Si-I, titanium interstitial (Ti_i), charge +2, spin 1, about C3v symmetry, nucleus: Si with 4 Si at 2.36 to 2.47 Å and 1 Ti at 2.74 Å, 2.74 Å from the atom with the most spin, mean of 3 alike / HSE06 (remark: the isotropic part lacks core polarization) / isotropic ²⁹Si hyperfine coupling a: 5.09 MHz / axial ²⁹Si hyperfine coupling b (A∥ = a + 2b): -1.46 MHz